{"formula": "tetragonal Be2Si2C3(001) slab", "sg": "No. 137", "xc": "DFT (r2SCAN)", "specific surface energy [J m⁻²]": 1.74}
{"formula": "Ti2MoCu", "sg": "P4/nmm", "case": "(001) surface", "xc": "DFT (r2SCAN)", "specific surface energy [J m⁻²]": 1.48}
{"formula": "rhombohedral BePtO3(01-12) slab", "sg": "No. 167", "xc": "DFT (r2SCAN)", "remark": "may be polar", "specific surface energy [J m⁻²]": 1.58}
{"formula": "hexagonal TiNi3(0001) slab", "sg": "No. 194", "case": "spin polarization neglected", "xc": "DFT (r2SCAN)", "specific surface energy [J m⁻²]": 2.35}
{"formula": "cubic NiCu3Be4(110) slab", "sg": "No. 229", "case": "spin polarization neglected", "xc": "DFT (r2SCAN)", "specific surface energy [J m⁻²]": 2.02}
{"formula": "cubic Cu3Ge (tricopper germanide)", "sg": "No. 225", "case": "(331)-oriented surface", "xc": "DFT (r2SCAN)", "specific surface energy [J m⁻²]": 1.08}
{"formula": "trigonal CdBe5Se6(11-20) slab", "sg": "No. 157", "xc": "DFT (r2SCAN)", "specific surface energy [J m⁻²]": 0.43}
{"formula": "tetragonal Tl4PdI6(112) slab", "sg": "No. 128", "xc": "r²SCAN+rVV10", "specific surface energy [J m⁻²]": 0.23}